First-principles data

Q: What does r2SCAN, without spin-orbit coupling, over all directions give for trigonal Cu3Al7O12 [P-31m, #162]?
A: The mean electron effective mass is 1.26 electron masses.

Q: What does r²SCAN give for orthorhombic CuGa2PN4 [Pmn2_1, #31]?
A: The formation energy is -0.5 eV per atom.

Q: What does r²SCAN give for the (151) surface of La6AgSb5 [Cmcm]?
A: The surface energy is 0.7 J/m².

Q: What does r²SCAN give for hexagonal Ac3VO7 [P6_3, #173]?
A: The shear modulus is 41 GPa and the Young's modulus is 109 GPa.

Q: What does r²SCAN give for the neutral Al vacancy (V_Al) in rhombohedral Al2Ti5N3 [R-3m, #166]?
A: The change of the net moment by a vacancy is 2.09 μB.

Q: What does r2SCAN+U give for tetragonal SnGe2O6 [P4_2/mnm, #136]?
A: The formation energy is -1.9 eV per atom.

Q: What does r²SCAN give for trigonal TaMo5Te8 [P3_1, #144]?
A: The bulk modulus is 35 GPa.

Task: estimate the HSE06 result for Mg6GeSe8 [Fm-3m].
Answer: computed band gap 0.8 eV

Task: estimate the r2SCAN+U result for monoclinic Fe2RhO3(BO3) [Pm, #6].
Answer: volume 11 Å³ per atom

Q: What does the study of adsorption in HSE06+D4 (starting from r2SCAN's structures) give for rhombohedral V5Al2C3(0001) [R-3m, #166]?
A: The adsorption energy of CO by HSE06+D4 is -2.59 eV.

Q: What does r²SCAN give for orthorhombic Y4ZrNi25 [Cmmm, #65]?
A: The spin polarisation of the current, negative for the minority spin is 13 %, the lowest plasma frequency of any direction is 3.04 eV, the highest plasma frequency of any direction is 4.06 eV, the resistivity times mean free path is 13.2 10⁻¹⁶ Ω m², the resistivity times mean free path, along the best axis is 10.1 10⁻¹⁶ Ω m² and the resistivity times mean free path, along the worst axis is 19.0 10⁻¹⁶ Ω m².

Task: estimate the HSE06 result for LaYTiO5 [Pnma].
Answer: computed band gap 5.2 eV

Q: What does the study of doping limits (r2SCAN+rVV10, against HSE06's band edges) give for trigonal Ga2GeTe2 [P-3m1, #164]?
A: The n-type doping limit below the conduction-band bottom is -0.01 eV.

Task: estimate the r2SCAN+rVV10 result for rhombohedral NaDySe2 [R-3m, #166] (remark: 4f moments left out).
Answer: net magnetic moment 0.0 μB per atom

Task: estimate the r²SCAN result for triclinic LiIn14RuO24 [P-1, #2].
Answer: bulk modulus 152 GPa

Q: What does HSEsol give for rhombohedral Sc2Th3N6 [R-3c, #167]?
A: The computed least direct gap is 2.42 eV, the computed band gap with spin-orbit coupling is 2.29 eV, the density is 9.41 g/cm³ and the energy above competing phases is 77 meV/atom.

Q: What does r²SCAN give for orthorhombic Ba2Au2Ge [Cmcm, #63]?
A: The bulk modulus is 38 GPa.

Task: estimate the r²SCAN result for HoIrGe [Pnma].
Answer: formation energy -1.0 eV per atom

Q: What does r2SCAN+rVV10 give for orthorhombic HfSn2 [Fddd, #70]?
A: The net magnetic moment is 0.0 μB per atom.

Task: estimate the r²SCAN result for orthorhombic MnCoB2 [Amm2, #38].
Answer: shear modulus 164 GPa and Young's modulus 400 GPa

Q: What does HSE06 give for rutile TiO2 [P42/mnm]?
A: The net magnetic moment is 0.0 μB per atom.

Task: estimate the vdW-DF3-opt2 result for rhombohedral Ba2Pb4(OH)2S5 [R-3m, #166].
Answer: net magnetic moment 0.0 μB per atom

Task: estimate the r²SCAN result for the (0001) surface of Ni3GaSi5 [P3m1] (slab: large).
Answer: adsorption energy of H2O by r2SCAN -0.33 eV

Q: What does r²SCAN give for monoclinic barium trititanate(21-1) [C2/m, #12]?
A: The surface energy is 0.9 J/m².